Simulation summary

1. C10H5FN2 (space group #2), under 1.5 GPa pressure: rVV10 (remark: without LO-TO splitting) highest Γ-point phonon frequency 3155 cm-1